- tetragonal V6FeCo (P4/mmm, tetragonal): r2SCAN interband ε2 (0.5 eV) 103, interband ε2 (0.75 eV) 77, interband ε2 (1 eV) 64, interband ε2 (1.25 eV) 49, interband ε2 (1.5 eV) 41, interband ε2 (2 eV) 39
- orthorhombic ordered Hf1.5Zr0.5Al (Fmm2, orthorhombic): r2SCAN interband ε2 (0.5 eV) 52, interband ε2 (0.75 eV) 34, interband ε2 (1 eV) 30, interband ε2 (1.25 eV) 21, interband ε2 (1.5 eV) 18, interband ε2 (2 eV) 16